[TM] trigonal Nb2WAlC2 (P3m1, #156), neutral niobium vacancy (site 4 of 4), 48-atom host supercell: density of states within about 0.4 eV of the Fermi level = 0.397 states/eV per atom
[vdW-DF3-opt2] orthorhombic Ti4NiAl7 (Immm, #71), neutral boron interstitial, supercell size: 36 atoms, reference: pure elements (remark: doubtful: it includes the strain energy of another functional's geometry): defect formation energy = 0.4 eV
[PBEsol] tetragonal Sr4Au2N (100) (I4/mmm, #139), 5.1-Å-thick slab: mean distance to the nearest neighbour = 2.673 Å, distance between the film's outermost nuclei = 2.938 Å, shortest distance between two atoms = 2.411 Å
[LDA] orthorhombic YMn4Si2 (100) (Cmmm, #65), 9.6-Å-thick slab: work function = 4.7 eV
[MS2] HfTiMn4 (F-43m), neutral Hf-on-Ti antisite, 24-atom cell (remark: doubtful): density of states within about 0.4 eV of the Fermi level = 0.658 states/eV per atom, spin polarisation near the Fermi level = -2.89 %, net spin moment of the cell = 12.31 μB, largest spin moment on one atom = 1.042 μB
[PBEsol] hexagonal YPdZn (P-62m, #189): energy of formation = -0.7 eV/atom
[r²SCAN] tetragonal Pt9CuZn2 (P4/mmm, #123), neutral copper antisite on the platinum site (site 1 of 4), supercell size: 48 atoms, reference: pure elements: defect formation energy = 0.2 eV
[AM05] cubic Sr2NiMoO6 (Fm-3m, #225): net moment = 0.2 μB/atom
[rev-vdW-DF2] AgH4WNS4 (I-4), P substituting for N, 1 in 4: substitution energy = 2.0 eV
[mBEEF] FeAl3Si2 (I4cm), neutral Fe vacancy, 24-atom cell: density of states within about 0.4 eV of the Fermi level = 0.317 states/eV per atom
[r2SCAN+D3(BJ)-ATM] monoclinic SnGeSSe3 (P2_1/m, #11): mean electron mass = 0.38 m_e
[r2SCAN+D3(BJ)] rhombohedral ZrBrCl (R3m, #160), two-dimensional structure, 4-layer-thick film: cleavage energy = 0.3 J/m2
[PBEsol] LaTiAlGe2 (I-4m2), (100) surface, 8.1 Å film: surface energy = 1.5 J/m2
[PET-MAD-S 1.6 (machine-learned potential)] Ti3Nb2Al2C3 (R3m): energy of formation = -0.8 eV/atom
[PBEsol] tetragonal USbSe (100) (P4/nmm, #129), 8.2-Å-thick slab: surface energy = 0.9 J/m2
[r²SCAN] quaternary Heusler MnRhCoSn: density of states within about 0.2 eV of the Fermi level = 0.311 states/eV per atom, mean Fermi velocity = 6.564 10⁵ m/s, spin polarisation near the Fermi level = 40.75 %, largest spin moment on one atom = 3.789 μB
[HSE06] MgInBr3 (Pnma), (010) surface, 3.9 Å film: mean distance to the nearest neighbour = 2.609 Å, distance between the film's outermost nuclei = 3.141 Å, shortest distance between two atoms = 2.477 Å
[PBEsol] triclinic AuCuSn2 (P1, #1), neutral tin self-interstitial, 24-atom host supercell: density of states within about 0.4 eV of the Fermi level = 0.367 states/eV per atom
[r²SCAN] TaIrNiZn (I-4m2): volume = 14 Å³/atom
[PBEsol] tetragonal Ti6RuFe (100) (I4/mmm, #139), 8.5-Å-thick slab: work function = 4.2 eV
[PBEsol] K2Na2PbO4 (C2/m): mean electron mass = 0.35 m_e
[PBEsol+DMFT] tetragonal Li2MnSnSe4 (I-4, #82), antimony-on-manganese substitution, 1-in-4 replacement: largest lasting moment of a d shell in the paramagnet = 4.798 μB, largest instantaneous moment of a d shell = 4.819 μB
[r²SCAN] cubic V3Cr5 (Im-3m, #229), neutral chromium vacancy (next to 8 Cr), 32-atom host supercell: mean outward shift of the defect site's first shell of neighbours = -0.029 Å, largest shift of a host atom = 0.029 Å
[HSE06] MgIr4, slab cut parallel to the (110) plane, ≈13-Å-thick layer, film plane {210} in the underlying cubic frame: calculated band gap = 0.0 eV